Neutral interstitial hydrogen (Hᵢ) in MgMnBi₂S₄Cl₂ (space group C2/m) (30-atom cell, chemical potentials of the pure elements) was studied in r2SCAN+rVV10 (remark: not the ground state; doubtful: it includes the strain energy of another functional's geometry), where its formation energy equals 1.57 eV.